Calculated properties

## perovskite-type SrTiO3/CaZrO3 superlattice with (001) interfaces, repeating sequence of 1 then 1 cation planes, unstressed cell
DFT-LDA results
remark: not checked against measurements
ΔE vs. 0.5 SrTiO3 (perovskite) + 0.5 CaZrO3 (perovskite): 150.3 meV per formula unit